First-principles data

When cubic intermetallic TaIrAl2 (#225) is calculated with r2SCAN meta-GGA, the volume is 15.0 Å³ per atom.
When tetragonal lithium tin fluoride (LiSnF3) (#99) is calculated with r2SCAN meta-GGA, the volume is 12.7 Å³ per atom.
When LiCuSe (P4/nmm) is calculated with r2SCAN meta-GGA, the volume is 16.6 Å³ per atom.
When YIr3C (Pm-3m) is calculated with r2SCAN meta-GGA, the volume is 14.7 Å³ per atom.
When orthorhombic platinum cadmium silicide (PtCdSi) (#62) is calculated with r2SCAN meta-GGA, the volume is 18.6 Å³ per atom.
We ran DFT (PBEsol) on BaGaGe (P3m1) and found that its volume is 26.9 Å³ per atom.
When tetragonal yttrium iridium beryllium silicide (YIr2BeSi) (#107) is calculated with DFT (PBEsol), the volume is 15.4 Å³ per atom.
We ran DFT (PBEsol) on cubic intermetallic TaGa4 (#229) and found that its volume is 21.4 Å³ per atom.